cubic BAs in F-43m, Zr on B's site / r2SCAN / minimum Zr–As interatomic distance in charge state +1: 2.38 Å / off-center displacement of Zr (charge state +1): 1.02 Å
CuAu-ordered GaAlAs2, Zr_Al center, alloy with an ordered atomic arrangement / r2SCAN / minimum Zr–As interatomic distance in charge state +1: 2.60 Å / off-center displacement of Zr (charge state +1): 0.03 Å / minimum Zr–As interatomic distance in charge state 0: 2.61 Å / off-center displacement of Zr (charge state 0): 0.05 Å